AgSbO2 (space group C2/m) by PBE+D3(BJ) (remark: doubtful: it includes the strain energy of another functional's geometry) → formation energy per atom -0.8 eV per atom
Al4 As3 Sb1 (space group #160), at 4 gigapascals by r2SCANh → calculated bandgap energy 1.3 eV
intermetallic Sr₅Bi₃ (space group #193), uniaxial strain ∥ [1-100]: +2.25% by DFT-PBEsol → average strain perpendicular to the loading direction -0.520 %
NaFeN (sodium iron nitride) (space group #186), +1% equibiaxial strain in (10-10), other strain components zero by PET-OMat-S+D3(BJ) (machine-learned potential) → strain energy per atom 1.787 meV per atom, avg. in-plane stress (+ = tension) 2.005 GPa